Calculated properties

With r2SCAN, we obtain for RhZnSn4 (space group I4/mcm) an electrons per atom (filled shells, Sn 5p) of 2.6 and a band centre from the Fermi level (filled shells, Sn 5p) of -3.90 eV.